## TlK2RbI4 (space group P2/m)
r2SCAN+rVV10 results
energy above the hull (EAH): 9 meV per atom
cohesive energy Ec: 2.80 eV per atom
mass per unit volume: 4.12 g/cc
SOC-corrected formation energy: -1.413 eV per atom

## cobalt(II) fluorosulfate (space group P-3)
r2SCAN+U+rVV10 results
elastic shear modulus: 18.3 GPa
Young modulus: 43.9 GPa
ν: 0.20
mass per unit volume: 3.01 g/cc
modulus of hydrostatic compression: 23.4 GPa
AU: 1.1

## FeY2Si4 (space group Amm2)
r²SCAN results
average Y Bader charge: 1.64 e
average Fe Bader charge: -0.77 e
average Si Bader charge: -0.63 e

## LaYIr2Ga2 (space group P-3m1)
r²SCAN results
E_f: -0.86 eV per atom